First-principles data

formula	symmetry	case	theory	result
w-AlN	-	complex formed by the Al vacancy and the N vacancy, spin-1/2 center with charge -1, near-Cs symmetry	hybrid DFT (HSE06)	total aluminum spin population 0.73 electrons; total nitrogen spin population 0.27 electrons
alpha-Al2O3	#167	As atom occupying an O lattice site, defect charge 0, electron spin 1/2, point symmetry ~C2	DD-PBE0 on HSE06 geometries	total aluminum spin population 0.12 electrons; total arsenic spin population 0.60 electrons; total oxygen spin population 0.28 electrons
diamond cubic Si	-	complex formed by a substitutional Al atom and interstitial Fe, spin-3/2 center with charge 0, near-Cs symmetry	hybrid DFT (HSE06)	total aluminum spin population 0.04 electrons; total iron spin population 2.77 electrons; total silicon spin population 0.19 electrons